NaLiNb₂O₆ in R3, at 2 GPa / GLLB-SC / electron effective mass m*: 1.71 m0